Computed values

r²SCAN+rVV10 gives the etch step (*Si)2(*SiBr)SiBr → (*Si)2SiBr2 + *Si (Br moving from its neighbour; once the site has reacted with 1 Br2) on clean Si(100)-p(2×2) with buckled dimers (surface area of 1.18 nm² per cell) (remark: this method missed its lab check on barriers) an activation barrier of 1.68 eV.
ωB97M-V//r²SCAN+rVV10 gives the reaction O-HfI3* + NH3 → O-HfI2(NH2)* + HI (co-reactant's ligand exchange; following O-H* + HfI4 → O-HfI3* + HI; the grafted Hf is bonded to one O and one OH of the surface) on OH-terminated α-cristobalite SiO₂(101), 4.9 single SiOH/nm² (A = 1.63 nm² per surface cell) (remark: r2SCAN+rVV10 missed its lab check on barriers; a lower path may exist) an activation barrier (from the adsorbed state) of 2.07 eV, a transition-state energy (relative to the separated reactants) of 0.82 eV, a reverse barrier (from the adsorbed products) of 0.44 eV and an overall barrier (largest rise from any state to a later one, desorption included) of 2.09 eV.